First-principles data

- a-InGaZnO (In:Ga:Zn = 2:1:1), O atom (bonded to 2 In and 1 Ga; 3.74 Å from the defect) at an O vacancy with one H 2.3 Å away (charge -1; as H on metal; the missing O was bonded to 1 In and 2 Ga; the metals nearest to the vacant site are Ga at 1.7 Å, In at 1.7 Å, Ga at 2.2 Å, Zn at 3.2 Å and In at 3.2 Å): DFT-r2SCAN (remark: such values missed their lab check; a learned potential made the glass; it may ionize in a larger cell; metals trap two of the electrons, and in HSE06 such forms are almost never as stable as charge +1) ¹⁷O quadrupole coupling constant (C_Q) 5.16 MHz, electric field gradient asymmetry parameter 0.68
- clean (101̄0)-oriented slab of wurtzite ZnO, ligand transfer O* + CH3COCl → O-CO(CH3)* + Cl*, which hands Cl to a top Zn atom (originally bonded to 3 O), A = 1.34 nm² per surface cell: rev-vdW-DF2//r2SCAN+rVV10 (remark: not checked against measurements) reactant adsorption energy before reaction (negative means binding) -0.78 eV, ΔE from the separated reactants to the product -2.54 eV, best-site reaction energy, ΔE_r, with the separated reactants as the zero of energy -2.71 eV
- α-cristobalite SiO₂(101) slab terminated by 4.9 single Si–OH groups per nm² of surface, etch step (*O)SiF2(CH3) + HF(g) → *OH + SiF3(CH3)(g) (HF breaking the last Si-O back bond), 1.63 nm² slab model: rev-vdW-DF2//r2SCAN+rVV10 (remark: not checked against measurements) E_ads of the reactant (negative if bound) -0.54 eV, E_rxn (non-interacting products minus non-interacting reactants) -0.09 eV, reaction energy before product desorption (relative to isolated reactants) -0.37 eV, energy required to desorb the volatile reaction product 0.29 eV
- pristine α-Al₂O₃(0001), band of the Al-O stretch of O bonded to Al and Hf (one mode per cell) at the reacting site after the step HfCl3* → HfCl2* + Cl* (earlier: HfCl4 dissociates at its bond to Cl), A_cell = 1.4 nm²: r2SCAN+rVV10 (remark: such values missed their lab check in r2SCAN+rVV10; other bonds also changed, which the equation doesn't show; the product may have lower forms; less sure, as it couples to atoms that were held) ν̃_harm 818 cm-1
- InGaZnO4 (P2/m), Sn on Ga's site next to Zn on Ga's site, Ga and Zn ordered in rows, charge +1, spin 1/2, about C1 symmetry, nucleus: Zn with 4 O at 1.93 to 1.97 Å, 2.54 Å from the atom with the most spin: PBEsol on HSE06 geometries zinc-67 nuclear quadrupole coupling constant (NQCC) -5.18 MHz, Voronoi spin population of the atom 0.029 electrons
- oxygen interstitial close to the amorphous Al₂O₃/amorphous SiO₂ interface, d = 5.5 Å from interface 1 into a-SiO₂, bonding: 2 Si (q = +1), 2 Si (q = -2): DFT-HSE06 (remark: one site in one model; a metastable level; includes a wider rearrangement of the stack; the defect moves or rebonds away from this site; not converged with the cell's size; its depth differs with its charge; this method missed its lab check; includes rebonding) ε_vert(-1→-2) − E_VBM(a-Al₂O₃) 2.80 eV, relaxation energy after the vertical transition from charge -1 to -2 1.91 eV, ΔQ = (Σ m_i ΔR_i²)^½ between charge states -1 and -2 8.5 amu^½ Å
- amorphous In-Ga-O with In:Ga = 1:2, Ga atom (bonded to 4 O; 3.64 Å from the defect) at an O vacancy with two H 3.5 and 4.1 Å away (charge 0; as two H on metals; the missing O was bonded to 1 In and 2 Ga; the metals nearest to the vacant site are Ga at 2.0 Å, In at 2.0 Å, Ga at 2.3 Å, In at 3.0 Å and In at 3.5 Å): DFT-r2SCAN (remark: such values missed their lab check; a learned potential made the glass) ⁷¹Ga quadrupolar coupling constant C_Q -19.5 MHz, electric field gradient asymmetry parameter 0.88
- amorphous Ga-Zn-O with Ga:Zn = 1:2, O atom (bonded to 2 Ga and 1 Zn; 3.24 Å from the defect) at an O vacancy holding two H (charge 0; as two H on metals; the missing O was bonded to 1 Ga and 3 Zn; nearest metals Ga at 1.8 Å, Zn at 2.1 Å, Zn at 2.2 Å, Zn at 3.1 Å and Zn at 3.2 Å): DFT-r2SCAN (remark: not checked against measurements; a learned potential made the glass; includes a lasting rearrangement of the glass; with the core hole its sign may differ) O 1s binding energy shift in the initial-state approximation, relative to the O mean in the pristine film 0.28 eV, O 1s binding energy shift without final-state effects, relative to the same atom in the absence of the defect 0.31 eV
- an O vacancy in amorphous In-Al oxide (In:Al = 2:1), mean over sites: DFT-r2SCAN (remark: a learned potential made the glass; probably too shallow; leaves out levels buried in the valence band, so may be too shallow; some of its traps are shallow in r2SCAN, and may ionise in a larger cell) filled KS defect level referenced to the conduction-band minimum, charge 0 -0.58 eV
- acid dissociation equilibrium [Au(C₆H₅N₃)(H₂O)₃]³⁺ ⇌ [Au(C₆H₅N₃)(OH)(H₂O)₂]²⁺ + H⁺ in water, ligand, in any protonation state: benzotriazole: ωB97M-V/SMD//B3LYP-D4 with no outer waters and a literature proton hydration energy (remark: this method missed its lab check; the method's mean absolute error on like measurements is 4.1 log units) acid ionization constant (pK_a) at 25 °C -19.2, standard Gibbs energy of reaction (Δ_rG°) at 25 °C -109.6 kJ mol⁻¹
- Si(111), with one OH on each top Si atom, after replacing 0.9 OH per nm² by Cl, reaction OH(surface) + 1/2 Cl2(g) → Cl(surface) + 1/2 O2(g) + 1/2 H2(g), 1.15 nm² cell: HSE06//r2SCAN+rVV10 (remark: r2SCAN+rVV10 missed its lab check on metals) mean energy of reaction for building up this coverage from zero 1.46 eV
- wurtzite AlN (P63mc), Li on Al's site next to S on N's site, charge +2, spin 3/2, about C3v symmetry, nucleus: N with 3 Al at 1.90 to 1.94 Å and 1 Li at 2.05 Å, with the most spin, mean of 3 alike: DFT-HSE06 (remark: the ground state is unsure) isotropic part of the nitrogen-14 hyperfine tensor 7.38 MHz, dipolar hyperfine coupling T of ¹⁴N (A∥ = A_iso + 2T) 11.9 MHz, e²Qq/h (¹⁴N) 5.45 MHz, asymmetry parameter η 0.04, Voronoi spin population of the atom 0.755 electrons, site-projected net spin of s character (PAW sphere) 0.018 electrons
- hydroxylated β-Ga2O3(010), with 5.8 terminal OH and 5.8 bridging OH per nm², reaction O-GaCl2* + H2O → O-GaCl(OH)* + HCl (co-reactant's ligand exchange; following O-H* + GaCl3 → O-GaCl2* + HCl; the grafted Ga is bonded to one O and two OH of the surface), 1.37 nm² cell: rev-vdW-DF2//r2SCAN+rVV10 (remark: r2SCAN+rVV10 missed its lab check on barriers; the barrier may be largely the molecule's release from another site; the saddle may be that of another motion) transition-state energy relative to the adsorbed state 1.13 eV, saddle-point energy relative to the separated reactants 0.38 eV, reverse barrier height with respect to the products in their adsorbed state 0.56 eV
- OH-covered m-ZrO₂(001) with 7.5 nm⁻² bridge-bonded OH, after one-for-one Cl-for-OH exchange of 3.7 OH nm⁻², A = 1.07 nm² per surface cell: r2SCAN+rVV10 Bader charge state (average net charge) of newly added Cl attached to 2 Zr -0.69 e, average Cl–Zr distance for added Cl with 2 bonded Zr neighbours 2.694 angstrom
- HfSiO₄ (I4₁/amd, no. 141), nearest-neighbor F_O–F_O pair, charge +1, spin 1/2, about C2 symmetry, nucleus: Hf with 8 O at 2.11 to 2.27 Å, 3.66 Å from the atom with the most spin, mean of 2 alike: DD-PBE0 on HSE06 geometries (remark: this charge is never the stable one; the isotropic part lacks core polarization) isotropic hyperfine coupling constant of ¹⁷⁷Hf 7.17 MHz, axial part (A∥ − A_iso)/2 of the ¹⁷⁷Hf hyperfine tensor 0.52 MHz
- ZrN (Fm3̄m, no. 225), free-standing (110) slab, 1.13 nm thick,, 7-layer slab at 300 K, current in the [001] direction: DFT-r2SCAN (remark: not checked against measurements; magnetic here, unlike the bulk, perhaps spuriously) ballistic conductance per unit width 11.9 G₀/nm, Sharvin conductance per unit cross section G_Sh/A 0.810 ×10¹⁵ S/m², ratio of ballistic conductance per cross-sectional area to that of the bulk 0.771, σ/σ_bulk (same constant τ) 0.582, majority-spin ballistic conductance fraction G_maj/(G_maj + G_min) 51 %